First-principles data

[PBEsol on r²SCAN+rVV10 geometries] slab model of the orthorhombic Pbcn ZrO2 (011) surface (free-standing, 5 cation layers), 5.0 x 5.6 x 5.2 Å reference cell for hkl, uncovered surfaces (remark: not checked against measurements): bulk energy of the parent phase with respect to monoclinic P21/c bulk = 159.5 meV per cation